DFT results

| Formula | Symmetry | System | Theory | Remark | Result |
|---|---|---|---|---|---|
| H2S-covered zinc-blende ZnS(110) (one molecule per topmost Zn, degree of dissociation into SH and H equal to 1/3) | - | band of the less bonded S-H stretch of hydrogen-bonded SH2 bonded to Zn (one mode per cell) at the reacting site before the step S-H* + SiMe3(NMe2) → S-SiMe3* + HNMe2, 1.2 nm² supercell | rev-vdW-DF2 | - | mean length of the stretching bonds 1.377 Å |
| zinc-blende GaAs | F-43m | Mg on Ga's site next to Sn on Ga's site, charge 0, atom: Sn with 4 As at 2.57 to 2.61 Å, part of the defect | r²SCAN ΔSCF | such values missed their lab check, which had only other elements; one k-point can split like atoms by about 0.3 eV | core-level Sn 3d binding-energy shift (relative to Sn on Ga's site at charge +1) -0.26 eV; initial-state part of the Sn 3d shift (relative to Sn on Ga's site at charge +1) -0.26 eV; final-state (screening) part of the Sn 3d shift (relative to Sn on Ga's site at charge +1) 0.00 eV |
| In-Ga-Zn oxide (amorphous, 5:1:3 metal atomic ratio) | - | O atom (neighbours In at 2.09 Å (which has 5 O), In at 2.09 Å (4 O), In at 2.20 Å (6 O), Zn at 2.21 Å (5 O); 2.74 Å from the defect) at an O vacancy with one H 2.3 Å away (charge 0; as H on metal; the missing O was bonded to 3 In and 1 Zn; the metals nearest to the vacant site are In at 1.9 Å, In at 2.0 Å, In at 2.7 Å, Zn at 2.7 Å and In at 3.4 Å) | r²SCAN | a learned potential made the glass; the structure isn't a minimum in HSE06; this form is never the stable one in HSE06 | net s spin on the atom (in its PAW sphere) 0.004 electrons; net p spin on the atom (in its PAW sphere) 0.048 electrons |
| MgO | Fm-3m | Ga on Mg's site next to Ga on Mg's site, charge -1, spin 1/2, about C2h symmetry, nucleus: O with 4 Mg at 1.90 to 2.12 Å and 1 Ga at 2.13 Å, 2.13 Å from the atom with the most spin, mean of 2 alike | r²SCAN on HSE06 geometries | this charge is never the stable one; in a test radical the isotropic part was over 25% off the all-electron value | isotropic ¹⁷O hyperfine coupling a 3.32 MHz; axial ¹⁷O hyperfine coupling b (A∥ = a + 2b) -9.40 MHz |
| alpha-Al2O3 | R-3c | Ge on Al's site next to a vacancy of Al, charge -1, spin 1/2, about C1 symmetry, nucleus: Ge with 6 O at 1.84 to 1.95 Å, part of the defect, 7.94 Å from the atom with the most spin | PBEsol on HSE06 geometries | - | quadrupole coupling eQVzz/h of ⁷³Ge -6.98 MHz; net spin on the atom (in its Voronoi cell) 0.000 electrons |
| reaction W((CH3)3CN)2(N(CH3)2)2(g) + NH3(g) → W(s) + 5 HCN(g) + 7 CH4(g) | - | - | r²SCAN+rVV10//rev-vdW-DF2 | this method missed its lab check, putting depositions too far uphill | electronic reaction energy 6.32 eV; reaction free energy with each gas at 1 bar (200 °C) -1.69 eV; reaction free energy with each gas at 1 bar (300 °C) -3.16 eV; reaction free energy with each gas at 1 bar (400 °C) -4.61 eV |
| PtAl2 | #225 | platinum-site hafnium, element-rich limits at μi = μi(pure element) or where a vacancy formation energy reaches zero, other compounds neglected | PBEsol on r²SCAN geometries | not checked against measurements | solution energy (Pt-rich, Hf from bulk Hf) 4.62 eV; solution energy (Al-rich, Hf from bulk Hf) 2.03 eV |
| GaSb | - | hydrogen interstitial, charge state -1 | PBEsol (partly with r²SCAN force constants) + T-matrix | not checked against measurements; the defect's scattering is probably a little low; a charged defect's resonance can depend on the cell's size; from a small supercell, whose images affect the defect strongly; the host's gap nearly or wholly closes in this functional | lowest resonant phonon-scattering frequency (sharp or broad, from the scattering phase shifts) 1.5 THz |